{"compound": "Sr2AsF", "space_group": "#123", "system": "-3% equibiaxial strain in (001)", "method": "LDA", "calculated band-gap energy [eV]": 0.0}